Computed values

- methylated amorphous SiO2 with 2.8 Si-CH3/nm² and 1.4 OH/nm² (model of SiOCH), tricarbonyl(trimethylenemethane)ruthenium adsorbed on a full inhibitor layer of HCOOH (bound by HCOOH + OH* → CHO2* + H2O; 1.4 per nm²), 1.45 nm² cell, gas at 10 Pa: transition-state theory on r²SCAN+rVV10 (remark: not checked against measurements; one patch of a glass that a learned potential made; the slab may have a lower form; with estimated vibrations) log10 of the equilibrium fractional coverage by the intact molecule, ignoring reactions (250 °C) -9.5